According to TM, low-temperature triclinic IrTe2 has an electronic DOS in a window of about ±0.4 eV centered on the Fermi energy of 0.419 states/eV per atom. According to HSE12, a sheet of Ge2SeTe has a computed E_gap of 1.0 eV.